Calculated properties

crystal; space group; system; theory; remark; result; experimental value
Cu4 In3 O8 Sc1; #10; neutral Cu vacancy (V(Cu)) (site 2 of 2), periodic cell with 32 atoms; DFT (r2SCAN); doubtful; "net spin moment of the cell 0.061 μB; largest spin moment on one atom 0.146 μB"; -
Al1 Au1 Ta2; #71; Pt-on-Au substitution (Pt(Au)), substituted fraction x = 1/9; hybrid DFT (HSE06); -; density of states within about 0.4 eV of the Fermi level 0.455 states/eV per atom; -
Ga1 In1 Se1 Te1; -; Pb-on-In substitution (Pb(In)) in a sheet, substituted fraction x = 1/9; DFT (PBEsol); doubtful; work function 4.4 eV; -
In1 Sc1 Zr1(10-10) slab; #194; film thickness 13.0 Å; DFT (PBEsol); -; surface energy 1.5 J/m²; -
Ge6 Pb1 Si4 Sn1; #5; -; GFN1-xTB (tight binding); -; "shear modulus (Hill average) 31.91 GPa; Young's modulus (Hill average) 83.19 GPa; highest zone-centre vibration of the computed cell 340.6 cm⁻¹; Poisson's ratio (Hill average) 0.303; longitudinal speed of sound in a polycrystal 4.838 km/s; transverse speed of sound in a polycrystal 2.570 km/s"; -
Mo3 S4 Se4 Ta1; #1; Te-on-Se substitution (Te(Se)) (site 3 of 4), substituted fraction x = 1/8; DFT (LDA); doubtful: it includes the strain energy of another functional's geometry; substitution energy 0.7 eV; -
Ga5AlP4As2; Pm; Si substituting for P (site 1 of 4), 1 in 8; WC; doubtful: it includes the strain energy of another functional's geometry; substitution energy 1.7 eV; -
ScRuNiSi2; I-4m2; (100) surface, 11.5 Å film; DFT (LDA); -; work function 4.7 eV; -
CdO; P63/mmc; (0001) surface, 4.7 Å film; hybrid DFT (HSE06); -; surface energy 0.5 J/m²; CdO (Fm-3m): mean surface energy = 0.5 J/m² (rough surface enthalpy from heat of dissolution of powder, heat of solution calorimetry)
Si3C2Ge; C222; neutral Si vacancy (next to 3 C and 1 Ge), 24-atom cell; optB88-vdW; doubtful: a label or description may not fit the structure that was computed; density of states within about 0.4 eV of the Fermi level 0.076 states/eV per atom; -
Co1 Sc3 Zn2; #123; -; DFT (PBEsol); -; elastic Debye temperature 390.2 K; -
Hf4 Se1; -; slab model of the (100) surface, about 8 Å thick, with titanium in place of the outermost hafnium; HSE12s; -; net magnetic moment 0.3 μB per atom; -
Ca1 Si2 Zn2; #139; -; DFT (r2SCAN); -; density of states within about 0.4 eV of the Fermi level 0.193 states/eV per atom; -
Al2 Pt4 Sc1 Y1; #187; Ge-on-Al substitution (Ge(Al)), substituted fraction x = 1/8; AM05; -; density of states within about 0.4 eV of the Fermi level 0.493 states/eV per atom; -
Ag4 Mg8 Y1; #12; neutral antisite Mg on the Ag sublattice (Mg(Ag)), periodic cell with 26 atoms; hybrid DFT (HSE06); -; density of states within about 0.4 eV of the Fermi level 0.426 states/eV per atom; -
Co1 Fe1 In1 Zr1; #216; -; DFT (LDA); doubtful: the average over energy may be far from the value at the Fermi level itself, and can even change the other way; density of states within about 0.4 eV of the Fermi level 0.741 states/eV per atom; -